{"formula": "FePdS2", "sg": "P-6m2", "case": "at 16 GPa", "xc": "DFT (LDA)", "remark": "doubtful", "spin polarisation of the electronic states near the Fermi level [%]": -3.39, "maximum site-projected spin moment [μB]": 0.087}
{"formula": "YGaSnSi", "sg": "P4/mmm", "xc": "SevenNet-l3i5 (machine-learned potential)", "remark": "without LO-TO splitting", "highest phonon wavenumber at q = 0 (without LO–TO splitting) [1/cm]": 246}
{"formula": "Ni2Pd2Au3In2", "sg": "P-1", "case": "ordered P-1 structure with 43% unlike-atom pairs", "xc": "SG4", "remark": "doubtful: it includes the strain energy of another functional's geometry", "energy relative to the ordered Cm structure [meV per atom]": -13.88}
{"formula": "Fr3RbCu4", "sg": "Pmmm", "case": "biaxial ε∥ = -1%, (001) plane", "xc": "DFT-r2SCAN", "mean atomic volume [Å³/atom]": 39.4}
{"formula": "La2Te2S", "sg": "R-3m", "case": "-1.5% biaxial strain in the (0001) plane", "xc": "r2SCAN+D3(BJ)", "calculated lowest direct bandgap [eV]": 1.361}
{"formula": "Bi3SbSe3", "sg": "P21/m", "xc": "DFT-r2SCAN", "mean atomic volume [Å³/atom]": 33.4}
{"formula": "CrIr3", "sg": "P6_3/mmc", "xc": "DFT (LDA)", "calculated Eg [eV]": 0.00}
{"formula": "RuCo3Ni3", "sg": "R3m", "xc": "mTASK", "remark": "doubtful: the average over energy may be far from the value at the Fermi level itself, and can even change the other way", "DOS within ~0.2 eV of EF [states/eV per atom]": 1.049}
{"formula": "ScGa2AlN4", "sg": "Pmm2", "xc": "PBE0", "calculated lowest direct bandgap [eV]": 4.724, "median energy of optical transitions [eV]": 8.861}
{"formula": "pyrite-type PbO2", "sg": "Pa-3", "case": "-1% biaxial strain in the (001) plane", "xc": "DFT-PBEsol", "energy difference ΔE with respect to the unstrained lattice [meV per atom]": 1.836, "direction-averaged in-plane stress σip (positive for tension) [GPa]": -2.114}
{"formula": "CHN", "sg": "I4mm", "case": "at 4 GPa", "xc": "r2SCAN+D3(BJ)", "remark": "without LO-TO splitting", "highest phonon wavenumber at q = 0 (without LO–TO splitting) [1/cm]": 3174}
{"formula": "Ta3SnO8", "sg": "P2", "xc": "LDA+U", "DOS within ~0.4 eV of EF [states/eV per atom]": 0.378}